PET-OMat-S (machine-learned potential) run on orthorhombic Al4CuPt3 (space group Pmmm, orthorhombic) finished: minimum optical phonon frequency ω_min at the Γ point (imaginary modes negative) = 25.00 1/cm
PET-OMAD-S (machine-learned potential) run on monoclinic AlLaN8Sc6 (space group C2/m, monoclinic) finished: minimum optical phonon frequency ω_min at the Γ point (imaginary modes negative) = -240.2 1/cm
PBEsol run on orthorhombic ReRu2Y2 (space group Immm, orthorhombic) finished: minimum optical phonon frequency ω_min at the Γ point (imaginary modes negative) = 105.1 1/cm
rVV10 run on monoclinic C18H8N4O2 (space group P21/c, monoclinic), 1 GPa finished: minimum optical phonon frequency ω_min at the Γ point (imaginary modes negative) = 33.43 1/cm